{"compound": "La3Ni2Zn", "space_group": "P21/c", "method": "DFT-r2SCAN", "formation energy [eV per atom]": -0.27}
{"compound": "Si₆₄O", "space_group": "No. 166", "system": "spin-unpolarized", "method": "DFT-r2SCAN", "formation energy [eV per atom]": -0.04}
{"compound": "Zr₂CTe", "space_group": "No. 194", "method": "DFT-r2SCAN", "formation energy [eV per atom]": -1.05}
{"compound": "V₃CAs", "space_group": "No. 63", "method": "DFT-r2SCAN", "formation energy [eV per atom]": -0.60}
{"compound": "Nb₅Ge (niobium germanide)", "space_group": "No. 65", "method": "DFT-r2SCAN", "formation energy [eV per atom]": -0.19}
{"compound": "Mn16Rh15AuSi16", "space_group": "Cm", "method": "DFT-r2SCAN", "formation energy [eV per atom]": -0.69}
{"compound": "CuCdInSe₃ (copper cadmium indium selenide)", "space_group": "No. 122", "method": "r2SCAN+rVV10", "formation energy [eV per atom]": -0.59}
{"compound": "Ca32ZrTi7N32", "space_group": "P1", "method": "r2SCANh", "formation energy [eV per atom]": -1.34}
{"compound": "Rb₂Cd₂O₃ (rubidium cadmium oxide)", "space_group": "No. 14", "method": "DFT-r2SCAN", "formation energy [eV per atom]": -1.26}
{"compound": "Ba₂PbGeO₅", "space_group": "No. 4", "method": "DFT-r2SCAN", "formation energy [eV per atom]": -2.31}
{"compound": "Y4SnN3", "space_group": "P63/mmc", "method": "DFT-r2SCAN", "formation energy [eV per atom]": -1.65}
{"compound": "CoAl₂Si₂ (cobalt aluminum silicide)", "space_group": "No. 12", "method": "DFT-r2SCAN", "formation energy [eV per atom]": -0.21}
{"compound": "Bi₃SbS₆", "space_group": "No. 2", "system": "spin-unpolarized", "method": "r2SCAN+rVV10", "formation energy [eV per atom]": -0.39}
{"compound": "La3Mg7In4", "space_group": "Immm", "method": "DFT-r2SCAN", "formation energy [eV per atom]": -0.38}
{"compound": "β-HgS", "space_group": "F-43m", "method": "HSEsol", "formation energy [eV per atom]": -0.27, "measured": "formation enthalpy = -54.01 kJ/mol (black, 298 K)"}
{"compound": "NiSnO₃ (nickel tin oxide)", "space_group": "No. 148", "method": "r2SCAN+U", "formation energy [eV per atom]": -1.62}